First-principles data

r2SCAN gives Sr2MgF6 (I4/mmm, #139) an avg. Bader charge (Sr) of 1.73 e, an avg. Bader charge (Mg) of 1.78 e and an avg. Bader charge (F) of -0.87 e.

r2SCAN predicts that RuPdCuGe (F-43m, #216) has a lightness (L*) of 74, a CIELAB a* of 4, a color parameter b* of -5 and a C*_ab of 6.